Simulation summary

Calculations on an unsupported (100) nanosheet comprising 6 cationic layers of antipolar Pbca-HfO2 (indexed on a 10.0 × 5.2 × 5.0 Å cell, with 2 × (O replaced by NH) on each face per 26 Å² cell) with HSE06 on r2SCAN+rVV10 geometries (remark: not checked against measurements; sensitive to the arrangement of H) yield a size of the vacuum-level shift from one face to the other of 0.00 eV and an IE shift vs. bare film (from bulk E_v, avg. of both faces) of -1.71 eV. Calculations on a free-standing (110) film of 8 cation layers cut from monoclinic (P21/c) ZrO2 (with 1 × (O replaced by NH) on each face per 39 Å² cell) with PBEsol on r2SCAN+rVV10 geometries (remark: not checked against measurements; sensitive to the arrangement of H) yield a size of the vacuum-level shift from one face to the other of 0.00 eV. Calculations on an isolated slab with 6 metal-atom layers built from bulk P21/c Hf0.5Zr0.5O2 in the (010) orientation (Hf and Zr in alternate planes, with 1 × (O replaced by NH) on each face per 27 Å² cell) with PBEsol on r2SCAN+rVV10 geometries (remark: not checked against measurements; sensitive to the arrangement of H) yield a size of the vacuum-level shift from one face to the other of 0.01 eV.